| formula | symmetry | case | functional | remark | result |
|---|---|---|---|---|---|
| amorphous In-Ga-Zn oxide (In:Ga:Zn = 1:1:4) | - | Ga atom (with a share of the trapped electrons; neighbours O at 1.91, 1.93 and 1.95 Å; nearest metal Zn at 2.52 Å; 2.56 Å from the defect) at interstitial H (charge -1; as a hydroxyl; nearest metals Zn at 2.4 Å, Ga at 2.6 Å, Zn at 2.6 Å, Ga at 2.7 Å and Zn at 2.8 Å) | LAK ΔSCF on r2SCAN geometries | not checked against measurements; a learned potential made the glass; the structure isn't a minimum in HSE06; it may ionize in a larger cell; metals trap two of the electrons, and in HSE06 such forms are almost never as stable as charge +1; includes a lasting rearrangement of the glass; without the cell's charged background, about 0.2 eV higher per unit of positive charge | ΔBE(Ga 2p) relative to the Ga mean in the defect-free film -0.77 eV |
| wurtzite ZnO | P63mc | N on O's site next to interstitial H, net spin 1 μB at charge +1 and 0 μB at charge 0, in a metastable form at charge 0 | hybrid DFT (HSE06) | the carrier changes its orbital on the way; one vibration describes it poorly; from an extrapolated curve; such barriers missed their lab check, and real ones can be far lower | Marcus activation energy for electron capture by the defect in charge state +1 0.45 eV; classical activation energy for hole capture at charge 0, from the CC diagram 0.04 eV; nonradiative hole capture barrier in the Marcus approximation, charge state 0 before capture 0.05 eV |
| α-aluminum(III) oxide | R-3c, no. 167 | Ca-Y pair (Ca_Al–Y_Al), ground-state structure at each charge state q | hybrid DFT (HSE06) | not checked against measurements | relaxation volume ΔV_rel of the -1 charge state, Fermi energy at the valence band edge 24.9 Å³; defect relaxation volume in charge state -1 at E_F = E_CBM 16.7 Å³; biaxial strain coefficient of the formation energy ((001) plane, tensile strain positive) in charge state -1, Fermi energy at the valence-band maximum -896 meV/%; minimum ∂E_form/∂ε over orientations, uniaxial tension along [100] with lateral relaxation, charge state -1, Fermi level at E_v -331 meV/%; max ∂E_form/∂ε for [100] uniaxial stress, tension positive, maximum taken over orientations, charge state q = -1, ε_F = VBM -298 meV/% |
| O-covered (6.6 atoms/nm²), Al/Co-terminated CoAl(110) surface with one C adatom added | - | 0.91 nm² surface supercell | RPBE//rev-vdW-DF2 | the same calculation in rev-vdW-DF2 missed its lab check on clean surfaces | formation energy (reference species: CH4(g), H2(g)) 1.78 eV; E_ads − E_ads(clean surface), positive if weaker -0.17 eV |
| pristine AlN(10-10) | - | N atom (bonded to 2 H and N, and to Al of the surface; donating an H bond to N; one of 2 alike) of intact adsorbed N2H4, θ = 1.08 nm⁻² | PBEsol ΔSCF on r2SCAN+rVV10 geometries | its lab check passed, but had no case like this | binding energy E_b of the nitrogen 1s level with respect to the vacuum level of the surface without adsorbates (calibrated to one measured line) 406.52 eV; ΔE_B(N 1s) relative to the substrate line 5.16 eV |
| amorphous In-Zn mixed oxide with a molar In-to-Zn ratio of 1:5 | - | O atom (of a hydroxyl; neighbours Zn at 1.99 Å (which has 4 O), Zn at 2.00 Å (4 O), Zn at 2.08 Å (4 O); H at 0.977 Å; 0.98 Å from the defect) at interstitial H (charge +1; as a hydroxyl; nearest metals Zn at 2.5 Å, Zn at 2.5 Å, Zn at 2.5 Å, Zn at 2.6 Å and Zn at 2.7 Å), smeared by 1 eV, energy axis anchored to the peak position measured for ZnO | r2SCAN with half a core hole | not checked against measurements; a learned potential made the glass | peak absorption cross section at the oxygen K edge (1st peak out of 3) 0.99 Mb; cross section at the 2nd of 3 maxima in the O K-edge NEXAFS 1.33 Mb; σ_peak (O K-edge XAS, peak 3 of 3) 0.72 Mb |
| Al(C2H5)2F adsorbed on Al-terminated D023-ZrAl3(110) | - | - | RPBE//rev-vdW-DF2 | the same calculation in rev-vdW-DF2 missed its lab check; some starts fell apart, so it may be short-lived | binding energy to the surface (negative if bound) -0.71 eV; formation energy w.r.t. Al(s) + CH4(g) + HF(g) + H2(g) 1.22 eV |
| a-Ga2O3 | - | Ga atom (bonded to 5 O; 2.00 Å from the defect) at an O vacancy (charge 0; the missing O was bonded to 4 Ga; nearest metals Ga at 2.0 Å, Ga at 2.1 Å, Ga at 2.3 Å, Ga at 2.3 Å and Ga at 3.1 Å) | DFT (r2SCAN) | such values missed their lab check; a learned potential made the glass; the sign means little, as η is near 1 | ⁷¹Ga quadrupolar coupling constant C_Q 19.1 MHz; EFG asymmetry parameter η 0.99 |